DFT results

## MgV₂O₂F₆ [P1, no. 1], evaluated at temperature T = 600 K
r2SCAN+U results
cubic forces at classical thermal displacements percent of harmonic: 26
four phonon percent of heat carrying phonons scattering: 22
tunnelling percent of conductivity: 32

## KSi₂N₃ [Cmc2₁, no. 36], evaluated at temperature T = 300 K
DFT (r2SCAN) results
cubic forces at classical thermal displacements percent of harmonic: 12
four phonon percent of heat carrying phonons scattering: 3
tunnelling percent of conductivity: 1